Simulation summary

Within HSE06 + SOC, Pb6Se5 in C2/m, No. 12 is found to have a undoped conductivity over relaxation time (300 K) of 42 ×10¹⁸ per Ω m s, a undoped conductivity over relaxation time (600 K) of 50 ×10¹⁸ per Ω m s and a undoped conductivity over relaxation time (900 K) of 60 ×10¹⁸ per Ω m s.
AsTeSe in C2/m, No. 12 was studied in HSE06 + SOC, where its undoped conductivity over relaxation time (third, 300 K) equals 0.00011 ×10¹⁸ per Ω m s, its undoped conductivity over relaxation time (third, 600 K) equals 0.030 ×10¹⁸ per Ω m s and its undoped conductivity over relaxation time (third, 900 K) equals 0.30 ×10¹⁸ per Ω m s.
Within HSE06 + SOC, δ′-niobium nitride in P63/mmc, No. 194 is found to have a undoped conductivity over relaxation time (a, 300 K) of 150 ×10¹⁸ per Ω m s, a undoped conductivity over relaxation time (a, 600 K) of 160 ×10¹⁸ per Ω m s, a undoped conductivity over relaxation time (a, 900 K) of 160 ×10¹⁸ per Ω m s, a undoped conductivity over relaxation time (c, 300 K) of 240 ×10¹⁸ per Ω m s, a undoped conductivity over relaxation time (c, 600 K) of 240 ×10¹⁸ per Ω m s and a undoped conductivity over relaxation time (c, 900 K) of 240 ×10¹⁸ per Ω m s.
Within r2SCAN + SOC, AgCuIn2Te4 in I-42m, No. 121 (remark: The undoped crystal's own electrons and holes change the coefficient by 10 μV/K or more up to 10¹⁸ per cm³ at 300 K, up to 10¹⁹ at 600 K and up to 10²⁰ at 900 K, and the second set's often at heavier doping and lower temperature too. Those values, of which some even have their sign reversed, hang on the gap, and on giving electrons and holes the same relaxation time. r2SCAN usually makes a gap too narrow. HSE06 gives these bands a gap of 0.52 eV) is found to have a undoped conductivity over relaxation time (a, 300 K) of 0.12 ×10¹⁸ per Ω m s, a undoped conductivity over relaxation time (a, 600 K) of 0.71 ×10¹⁸ per Ω m s, a undoped conductivity over relaxation time (a, 900 K) of 2.1 ×10¹⁸ per Ω m s, a undoped conductivity over relaxation time (c, 300 K) of 0.12 ×10¹⁸ per Ω m s, a undoped conductivity over relaxation time (c, 600 K) of 0.68 ×10¹⁸ per Ω m s and a undoped conductivity over relaxation time (c, 900 K) of 1.9 ×10¹⁸ per Ω m s.
ScSeS in C2/m, No. 12 was studied in HSE06 + SOC, where its undoped conductivity over relaxation time (best conducting, 600 K) equals 0.0019 ×10¹⁸ per Ω m s, its undoped conductivity over relaxation time (best conducting, 900 K) equals 0.078 ×10¹⁸ per Ω m s, its undoped conductivity over relaxation time (second, 600 K) equals 0.0012 ×10¹⁸ per Ω m s, its undoped conductivity over relaxation time (second, 900 K) equals 0.040 ×10¹⁸ per Ω m s, its undoped conductivity over relaxation time (third, 600 K) equals 0.00056 ×10¹⁸ per Ω m s and its undoped conductivity over relaxation time (third, 900 K) equals 0.021 ×10¹⁸ per Ω m s.
ZnInGaTe2Se2 in C2, No. 5 was studied in r2SCAN + SOC, where its undoped conductivity over relaxation time (600 K) equals 2.5e-05 ×10¹⁸ per Ω m s and its undoped conductivity over relaxation time (900 K) equals 0.0026 ×10¹⁸ per Ω m s.
CuRhSnS4 in Imma was studied in r2SCAN + SOC (remark: The undoped crystal's own electrons and holes change the coefficient by 10 μV/K or more up to 10¹⁸ per cm³ at 600 K and up to 10¹⁹ at 900 K, and the second set's often at heavier doping and lower temperature too. Those values, of which some even have their sign reversed, hang on the gap, and on giving electrons and holes the same relaxation time. r2SCAN usually makes a gap too narrow. HSE06 gives these bands a gap of 1.55 eV), where its undoped conductivity over relaxation time (600 K) equals 0.0032 ×10¹⁸ per Ω m s and its undoped conductivity over relaxation time (900 K) equals 0.10 ×10¹⁸ per Ω m s.
Within r2SCAN + SOC, BaBiSe2F in P4/nmm, No. 129 (remark: The undoped crystal's own electrons and holes change the coefficient by 10 μV/K or more up to 10¹⁹ per cm³ at 600 K and up to 10²⁰ at 900 K, and the second set's often at heavier doping and lower temperature too. Those values, of which some even have their sign reversed, hang on the gap, and on giving electrons and holes the same relaxation time. r2SCAN usually makes a gap too narrow. HSE06 gives these bands a gap of 0.54 eV) is found to have a undoped conductivity over relaxation time (a, 300 K) of 0.0058 ×10¹⁸ per Ω m s, a undoped conductivity over relaxation time (a, 600 K) of 0.67 ×10¹⁸ per Ω m s, a undoped conductivity over relaxation time (a, 900 K) of 4.0 ×10¹⁸ per Ω m s, a undoped conductivity over relaxation time (c, 300 K) of 1.1e-05 ×10¹⁸ per Ω m s, a undoped conductivity over relaxation time (c, 600 K) of 0.0016 ×10¹⁸ per Ω m s and a undoped conductivity over relaxation time (c, 900 K) of 0.0093 ×10¹⁸ per Ω m s.
AgInGa4Te8 in C2, No. 5 was studied in HSE06 + SOC, where its undoped conductivity over relaxation time (600 K) equals 0.0020 ×10¹⁸ per Ω m s and its undoped conductivity over relaxation time (900 K) equals 0.048 ×10¹⁸ per Ω m s.
La3SbN2 in Pmmn was studied in r2SCAN + SOC (remark: The undoped crystal's own electrons and holes change the coefficient by 10 μV/K or more up to 10¹⁸ per cm³ at 300 K, up to 10¹⁹ at 600 K and up to 10²⁰ at 900 K, and the second set's often at heavier doping and lower temperature too. Those values hang on the gap, and on giving electrons and holes the same relaxation time. r2SCAN usually makes a gap too narrow. HSE06 gives these bands a gap of 0.25 eV), where its undoped conductivity over relaxation time (300 K) equals 0.085 ×10¹⁸ per Ω m s, its undoped conductivity over relaxation time (600 K) equals 0.92 ×10¹⁸ per Ω m s and its undoped conductivity over relaxation time (900 K) equals 2.5 ×10¹⁸ per Ω m s.
AgCd2GaSe4 in I-42m, No. 121 was studied in HSE06 + SOC, where its undoped conductivity over relaxation time (a, 900 K) equals 0.00094 ×10¹⁸ per Ω m s and its undoped conductivity over relaxation time (c, 900 K) equals 0.00098 ×10¹⁸ per Ω m s.
Within r2SCAN + SOC, Sr2CaTe3 in P-3m1, No. 164 is found to have a undoped conductivity over relaxation time (900 K) of 0.00014 ×10¹⁸ per Ω m s.
As2Te2S in P-1, No. 2 was studied in r2SCAN + SOC (remark: The undoped crystal's own electrons and holes change the coefficient by 10 μV/K or more up to 10¹⁹ per cm³ at 600 K and up to 10²⁰ at 900 K, and the second set's often at heavier doping and lower temperature too. Those values, of which some even have their sign reversed, hang on the gap, and on giving electrons and holes the same relaxation time. r2SCAN usually makes a gap too narrow. HSE06 gives these bands a gap of 0.74 eV), where its undoped conductivity over relaxation time (300 K) equals 0.00063 ×10¹⁸ per Ω m s, its undoped conductivity over relaxation time (600 K) equals 0.12 ×10¹⁸ per Ω m s and its undoped conductivity over relaxation time (900 K) equals 0.91 ×10¹⁸ per Ω m s.
Within r2SCAN + SOC, Th2N2Te in I4/mmm, No. 139 is found to have a undoped conductivity over relaxation time (900 K) of 0.00021 ×10¹⁸ per Ω m s.
silicon monotelluride in Cm, No. 8 was studied in r2SCAN + SOC (remark: The undoped crystal's own electrons and holes change the coefficient by 10 μV/K or more up to 10¹⁸ per cm³ at 600 K and up to 10¹⁹ at 900 K, and the second set's often at heavier doping and lower temperature too. Those values, of which some even have their sign reversed, hang on the gap, and on giving electrons and holes the same relaxation time. r2SCAN usually makes a gap too narrow. HSE06 gives these bands a gap of 0.92 eV), where its undoped conductivity over relaxation time (third, 300 K) equals 4.3e-06 ×10¹⁸ per Ω m s, its undoped conductivity over relaxation time (third, 600 K) equals 0.0047 ×10¹⁸ per Ω m s and its undoped conductivity over relaxation time (third, 900 K) equals 0.069 ×10¹⁸ per Ω m s.
Within HSE06 + SOC, Hf2ZrPt4Sb4 in I-42m, No. 121 is found to have a undoped conductivity over relaxation time (a, 900 K) of 0.0021 ×10¹⁸ per Ω m s and a undoped conductivity over relaxation time (c, 900 K) of 0.0020 ×10¹⁸ per Ω m s.
Sc2Ir5SiB2 in P4/mbm, No. 127 was studied in r2SCAN + SOC (remark: The undoped crystal's own electrons and holes change the coefficient by 10 μV/K or more up to 10²¹ per cm³ at 300 K, up to 10²¹ at 600 K and up to 10²¹ at 900 K, and the second set's often at heavier doping and lower temperature too. Those values, of which some even have their sign reversed, hang on the overlap, and on giving electrons and holes the same relaxation time. r2SCAN can close a real gap. HSE06 gives these bands no gap), where its undoped conductivity over relaxation time (300 K) equals 200 ×10¹⁸ per Ω m s, its undoped conductivity over relaxation time (600 K) equals 190 ×10¹⁸ per Ω m s and its undoped conductivity over relaxation time (900 K) equals 190 ×10¹⁸ per Ω m s.
YSiTe3 in P-31m was studied in r2SCAN + SOC (remark: The undoped crystal's own electrons and holes change the coefficient by 10 μV/K or more up to 10¹⁸ per cm³ at 900 K, and the second set's often at heavier doping and lower temperature too. Those values hang on the gap, and on giving electrons and holes the same relaxation time. r2SCAN usually makes a gap too narrow. HSE06 gives these bands a gap of 1.21 eV), where its undoped conductivity over relaxation time (600 K) equals 0.0013 ×10¹⁸ per Ω m s and its undoped conductivity over relaxation time (900 K) equals 0.044 ×10¹⁸ per Ω m s.
YMgCuP2 in P3m1 was studied in HSE06 + SOC, where its undoped conductivity over relaxation time (600 K) equals 0.0051 ×10¹⁸ per Ω m s and its undoped conductivity over relaxation time (900 K) equals 0.11 ×10¹⁸ per Ω m s.
Y4SnTe4 in C2/m, No. 12 was studied in r2SCAN + SOC (remark: The undoped crystal's own electrons and holes change the coefficient by 10 μV/K or more up to 10²⁰ per cm³ at 300 K, up to 10²⁰ at 600 K and up to 10²⁰ at 900 K, and the second set's often at heavier doping and lower temperature too. Those values, of which some even have their sign reversed, hang on the overlap, and on giving electrons and holes the same relaxation time. r2SCAN can close a real gap. HSE06 gives these bands no gap), where its undoped conductivity over relaxation time (300 K) equals 20 ×10¹⁸ per Ω m s, its undoped conductivity over relaxation time (600 K) equals 23 ×10¹⁸ per Ω m s and its undoped conductivity over relaxation time (900 K) equals 26 ×10¹⁸ per Ω m s.
YMgAl in P-62m was studied in HSE06 + SOC, where its undoped conductivity over relaxation time (300 K) equals 77 ×10¹⁸ per Ω m s, its undoped conductivity over relaxation time (600 K) equals 77 ×10¹⁸ per Ω m s and its undoped conductivity over relaxation time (900 K) equals 80 ×10¹⁸ per Ω m s.
SrSb2 in P21/m was studied in r2SCAN + SOC (remark: The undoped crystal's own electrons and holes change the coefficient by 10 μV/K or more up to 10¹⁹ per cm³ at 300 K, up to 10²⁰ at 600 K and up to 10²⁰ at 900 K, and the second set's often at heavier doping and lower temperature too. Those values, of which some even have their sign reversed, hang on the gap, and on giving electrons and holes the same relaxation time. r2SCAN usually makes a gap too narrow. HSE06 gives these bands a gap of 0.07 eV), where its undoped conductivity over relaxation time (third, 300 K) equals 0.49 ×10¹⁸ per Ω m s, its undoped conductivity over relaxation time (third, 600 K) equals 2.3 ×10¹⁸ per Ω m s and its undoped conductivity over relaxation time (third, 900 K) equals 5.3 ×10¹⁸ per Ω m s.
Zn2GeSiAs4 in I-4 was studied in HSE06 + SOC, where its undoped conductivity over relaxation time (900 K) equals 0.0016 ×10¹⁸ per Ω m s.
Ba2Cu2HfSe5 in C2/m was studied in r2SCAN + SOC (remark: The undoped crystal's own electrons and holes change the coefficient by 10 μV/K or more up to 10¹⁸ per cm³ at 300 K, up to 10¹⁹ at 600 K and up to 10²⁰ at 900 K, and the second set's often at heavier doping and lower temperature too. Those values, of which some even have their sign reversed, hang on the gap, and on giving electrons and holes the same relaxation time. r2SCAN usually makes a gap too narrow. HSE06 gives these bands a gap of 0.67 eV), where its undoped conductivity over relaxation time (best conducting, 300 K) equals 0.054 ×10¹⁸ per Ω m s, its undoped conductivity over relaxation time (best conducting, 600 K) equals 1.1 ×10¹⁸ per Ω m s, its undoped conductivity over relaxation time (best conducting, 900 K) equals 4.0 ×10¹⁸ per Ω m s, its undoped conductivity over relaxation time (second, 300 K) equals 0.024 ×10¹⁸ per Ω m s, its undoped conductivity over relaxation time (second, 600 K) equals 0.42 ×10¹⁸ per Ω m s and its undoped conductivity over relaxation time (second, 900 K) equals 1.4 ×10¹⁸ per Ω m s.